Simulation summary

| Compound | Symmetry | System | Theory | Remark | Result |
|---|---|---|---|---|---|
| YIrCoSi2 | #119 | at the lattice parameters of CaIrCoSi2 | r2SCAN | - | average nearest-neighbor distance 2.493 Å; average Y-site bond length (16 nearest neighbors) 3.136 Å |
| ZnRuGa | #47 | at the lattice parameters of MgRuGa | r2SCAN | - | average nearest-neighbor distance 2.568 Å; average Zn-site bond length (10 nearest neighbors) 2.893 Å |
| ScNbRu4 | #216 | at the lattice parameters of ScNbCo4 | r2SCAN | - | average nearest-neighbor distance 2.508 Å; average Ru-site bond length (6 nearest neighbors) 2.375 Å |
| YTiNb2Ge2 | #99 | at the lattice parameters of YScNb2Ge2 | r2SCAN | - | average nearest-neighbor distance 2.811 Å; average Ti-site bond length (13 nearest neighbors) 3.228 Å |
| VWRhPt | #47 | +1.5% shear, axes [100] and [001] | r2SCAN | - | average nearest-neighbor distance 2.702 Å; d_min(Pt–first shell) 2.702 Å; longest Pt bond length in the first coordination shell 2.746 Å |
| tetragonal potassium metaniobate | - | -3% axial strain in the [001] direction | HSE06 | doubtful: two programs disagree under PBEsol | average nearest-neighbor distance 2.086 Å; d_min(O–first shell) 1.838 Å |
| MoCuAl | #69 | at the lattice parameters of RuCuAl | r2SCAN | - | average nearest-neighbor distance 2.422 Å; average Mo-site bond length (13 nearest neighbors) 2.766 Å |
| NaGaSnO4 | #82 | at the lattice parameters of NaGaGeO4 | r2SCAN | - | average nearest-neighbor distance 1.900 Å; average Sn-site bond length (4 nearest neighbors) 1.945 Å |
| InGaAlVAs4 | #6 | +2.4% strain along [100], no Poisson relaxation | r2SCAN | - | average nearest-neighbor distance 2.499 Å; d_min(As–first shell) 2.457 Å; longest As bond length in the first coordination shell 2.651 Å |
| CsK2OCl | #127 | at the lattice parameters of RbK2OCl | PBEsol | - | average nearest-neighbor distance 2.761 Å; average Cs-site bond length (2 nearest neighbors) 2.751 Å |
| ordered Cd0.2Zn0.8O | #160 | (0001)-plane biaxial strain: +3%, cell clamped out of plane | HSE06 | - | average nearest-neighbor distance 2.016 Å; d_min(O–first shell) 1.981 Å; longest O bond length in the first coordination shell 2.245 Å |
| Mo2Nb2CN3 | #25 | at the lattice parameters of Ta2Nb2CN3 | r2SCAN | - | average nearest-neighbor distance 2.230 Å; average Mo-site bond length (6 nearest neighbors) 2.229 Å |
| SrCuZn2Sn | #44 | at the lattice parameters of SrAuZn2Sn | r2SCAN | - | average nearest-neighbor distance 2.750 Å; average Cu-site bond length (5 nearest neighbors) 2.626 Å |
| MnInNO | Pmc21 | on the lattice of MgInNO | r2SCAN | - | average nearest-neighbor distance 2.056 Å; average Mn-site bond length (4 nearest neighbors) 2.052 Å |
| RbKBaSrBr6 | R3 | on the lattice of RbKBaSrI6 | r2SCAN | - | average nearest-neighbor distance 3.259 Å; average Br-site bond length (4 nearest neighbors) 3.514 Å |
| Ba3P2O2Se6 | #164 | (0001)-plane biaxial strain: +1.5%, cell clamped out of plane | r2SCAN | - | average nearest-neighbor distance 2.141 Å; d_min(O–first shell) 1.514 Å; longest O bond length in the first coordination shell 1.514 Å |
| Hf3TiO8 | Immm | on the lattice of Hf3SiO8 | r2SCAN | - | average nearest-neighbor distance 1.975 Å; average Ti-site bond length (6 nearest neighbors) 1.945 Å |
| CdSnSe2 | #123 | at the lattice parameters of CdPbSe2 | r2SCAN | - | average nearest-neighbor distance 2.974 Å; average Sn-site bond length (6 nearest neighbors) 2.974 Å |
| Mg2Zn2SSe3 | R3m | on the lattice of Cd2Zn2SSe3 | r2SCAN | - | average nearest-neighbor distance 2.508 Å; average Mg-site bond length (4 nearest neighbors) 2.565 Å |
| Si7C | #6 | at the lattice parameters of Ge7C | r2SCAN | - | average nearest-neighbor distance 2.222 Å; average distance from the Si site to its first coordination shell 2.356 Å |
| ZrRuNiMg | #216 | at the lattice parameters of ZrRuNiIn | r2SCAN | - | average nearest-neighbor distance 2.763 Å; average Mg-site bond length (8 nearest neighbors) 2.763 Å |
| SnGeSTe | R3m | +2.4% biaxial strain in the (0001) plane, other dimensions held | PBEsol | - | average nearest-neighbor distance 2.815 Å; d_min(S–first shell) 2.768 Å; longest S bond length in the first coordination shell 2.984 Å |
| La3Mg2Ga | P-3m1 | on the lattice of La3In2Ga | PBEsol | - | average nearest-neighbor distance 3.284 Å; average Mg-site bond length (14 nearest neighbors) 3.539 Å |
| ScAs3Se4Te2 | #8 | at the lattice parameters of ScSb3Se4Te2 | r2SCAN+D3(BJ) | - | average nearest-neighbor distance 2.551 Å; average distance from the As site to its first coordination shell 2.826 Å |